First-principles data

| compound | space group | functional | result |
|---|---|---|---|
| Ca4FeO5 | C2/m | r²SCAN+U shifted to the HSE06 gap | absorption threshold for vertical transitions at α = 1 μm⁻¹ 4.56 eV; theoretical excess of the optical onset over the energy gap 1.11 eV; absorption threshold for vertical transitions at α = 10 μm⁻¹ 5.22 eV; absorption coefficient at 589 nm from direct transitions 0.00 per μm; theoretical maximum power conversion efficiency of a 0.5 μm thick solar cell from direct absorption 0.0 % |
| Sr2Ni9Ga | Cmmm, no. 65 | r²SCAN | bulk modulus K 123 GPa |
| Ra2LaNbO6 | C2/m, no. 12 | HSE | theoretical E_g 4.47 eV |
| Ho3WB7 | Cmcm, no. 63 | r²SCAN | elastic stiffness constant C11 362 GPa; elastic stiffness constant C12 95.5 GPa; elastic stiffness constant C13 87.4 GPa; elastic stiffness constant C22 336 GPa; elastic stiffness constant C23 94.9 GPa; elastic stiffness constant C33 410 GPa |
| Ag5Cl8 | C2/m, no. 12 | HSE | maximum absolute site-projected moment within Ag spheres 0.39 Bohr magnetons; maximum absolute site-projected moment within Cl spheres 0.25 Bohr magnetons |
| Ca3IrGa3Ge2 | P-62m, no. 189 | r²SCAN | modulus of rigidity (G) 43.9 GPa; modulus of elasticity 110 GPa; Poisson coefficient 0.25; crystallographic density D_x 6.15 g/cm3; hydrostatic bulk modulus 72.5 GPa; A^U 0.50 |
| KZnAlF6 | Pnma, no. 62 | r²SCAN | nearest-neighbour bond length d(Al–F) 1.79 Å; nearest-neighbour bond length d(Zn–F) 1.93 Å; nearest-neighbour bond length d(K–F) 2.72 Å |
| Tm5NiPb3 | P63/mcm, no. 193 | r²SCAN | ħω_p (intraband, unscreened) 2.45 eV; smallest principal value of unscreened ħω_p 1.92 eV; energy of the lowest-lying plasmon 13.19 eV; absorptance averaged over the solar spectrum in the opaque limit 47 %; T_lum (film thickness 10 nm) 28 %; spectral extent of optical hyperbolicity 0.00 eV |